Simulation summary

| formula | space group | system | experiment | functional | result |
|---|---|---|---|---|---|
| hexagonal vanadium disilicide | - | Ti atom occupying a vanadium lattice site, dopant: Ti, 16.7% | - | PBE | mean density of states in a window of roughly ±0.4 eV centred on E_F 0.431 states/eV per atom |
| MgCaC₂N₄ (010) surface | C2/m | 5.2 Å thick | - | PBEsol | E_vac − E_CBM 1.74 eV |
| C | Fmmm | sheet, 4 layers | C (graphene): band gap 0.5 eV (monolayer, film, epitaxial layer periodically bonded to SiC substrate, grown at 1360 C; not free-standing graphene, angle-resolved photoemission) | HSE06 | calculated band gap 0.00 eV |
| Nb2AsP | Imm2 | (010) surface, 6.8 Å film | - | PBE | WF 4.60 eV |